Simulation summary

formula, symmetry, method, ΔH_f [eV/atom], experimental value
B4FeMg, Cmmm, r²SCAN, -0.2, -
K2Si2O5, R32, r²SCAN, -2.7, "K2Si2O5 (monoclinic, Cc): formation enthalpy -2508.7 kJ/mol (298 K)"
F4Li3Ni, I4/mmm, r2SCAN+U, -2.6, -
double perovskite AlCa2NbO6, -, r²SCAN, -3.3, -
MgP2W, R-3m, r2SCAN+rVV10, -0.5, -
C2CsO2, C2/m, r²SCAN, -1.1, -
KMn2SbSe, I4mm, r²SCAN, -0.8, -
B2C2O11Ta2, Cm, r2SCAN+rVV10, -2.3, -